First-principles data

rev-vdW-DF2 gives an ordered monolayer of the silanetriol C6H3F5O3Si (O-H* + R-Si(OH)3 → O-Si(OH)2R* + H2O, R = pentafluorophenyl) on hydroxylated α-Al2O3(0001), with 15.3 bridging OH per nm² (3.41 molecules per nm², 2 per cell) (remark: the silanes aren't cross-linked) an average number of bonds to the surface of 1 per molecule and a mean bond length between adsorbate Si and surface O of 1.63 angstrom.
rev-vdW-DF2 predicts that an ordered monolayer of the sulfonic acid C6H6O3S (R-SO3H → RSO3* + ½ H2, R = phenyl) on clean TiN(100) surface (3.74 molecules per nm², 1 per cell) has an average number of bonds to the surface of 2 per molecule and a mean bond length between adsorbate O and surface Ti of 2.08 angstrom.
rev-vdW-DF2 predicts that an ordered monolayer of the amine C6H7N (R-NH2 → RNH2*, R = phenyl) on bare β-Ga2O3(010) (2.91 molecules per nm², 2 per cell) has an average number of bonds to the surface of 1 per molecule and a mean bond length between adsorbate N and surface Ga of 2.06 angstrom.
rev-vdW-DF2 predicts that an ordered monolayer of the phosphonic acid C6H7O3P (R-PO(OH)2 → RPO3H* + H*, R = phenyl, H* on a surface anion) on bare tetragonal SrTiO3(001), SrO-ended (4.95 molecules per nm², 3 per cell) has an average number of bonds to the surface of 4 per molecule and a mean bond length between adsorbate O and surface Sr of 2.76 angstrom.
rev-vdW-DF2 predicts that an ordered monolayer of the carboxylic acid C7HF5O2 (R-COOH → RCOO* + ½ H2, R = pentafluorophenyl) on clean NiAl(110) surface (2.89 molecules per nm², 1 per cell) has an average number of bonds to the surface of 2 per molecule and a mean bond length between adsorbate O and surface Al of 1.89 angstrom.
rev-vdW-DF2 gives an ordered monolayer of the amine C6H7N (R-NH2 → RNH2*, R = phenyl) on clean nickel (111) surface (3.21 molecules per nm², 1 per cell) an average number of bonds to the surface of 1 per molecule and an adsorbate–substrate bond distance r(N–Ni) of 2.06 angstrom.
rev-vdW-DF2 predicts that an ordered monolayer of the carboxylic acid C7HF5O2 (R-COOH → RCOO* + ½ H2, R = pentafluorophenyl) on bare W(110) (3.54 molecules per nm², 2 per cell) (remark: a carboxylate has bent over, and binds through its carbon too) has an average number of bonds to the surface of 4 per molecule, a mean bond length between adsorbate O and surface W of 2.14 angstrom and a mean bond length between adsorbate C and surface W of 2.53 angstrom.
rev-vdW-DF2 predicts that an ordered monolayer of the phosphonic acid C6H2F5O3P (R-PO(OH)2 → RPO3H* + H*, R = pentafluorophenyl, H* on a surface anion) on bare SnO2(110) in the rutile structure (1.86 molecules per nm², 2 per cell) (remark: sensitive to the slab's thickness; protons moved, so the layer isn't quite the equation's product) has an average number of bonds to the surface of 2 per molecule and a mean bond length between adsorbate O and surface Sn of 2.06 angstrom.